Calculated properties

## β-phase ZrF4(100), reaction Zr* + F* + Ga(NMe2)3(g) → Zr(NMe2)* + GaF(NMe2)2(g) at a top Zr atom (originally bonded to 6 F), 1.54 nm² supercell
RPBE//r2SCAN+rVV10 results
remark: not checked against measurements
reaction energy for uptake of the ligand: 0.21 eV

## reaction dmpd* + O* → CH3C(CH)CHC(CH2)CH3* + OH* on Ru(0001), dmpd: 2,4-dimethylpentadienyl
optB88-vdW//rev-vdW-DF2 results
remark: not checked against measurements
ΔrE for separately adsorbed species: 0.29 eV

## surface reaction SiF* + H* → HF* + Si* on the Si-terminated NbSi2(10-12) surface
RPBE//rev-vdW-DF2 results
activation barrier from reactants adsorbed at infinite separation: 2.28 eV

## InGaZnO4 (R3m) with H on 6.25% of the O sites (3.1×10²¹ cm⁻³), crystal with Ga and Zn in separate layers, periodic array of neutral dopants, site beside 1 Ga and 3 Zn, at the undoped r2SCAN lattice, no spin-orbit coupling
r2SCAN results
remark: not checked against measurements; the Fermi level is uncertain
Fermi level position with respect to the conduction band edge (EF − Ec): 1.414 eV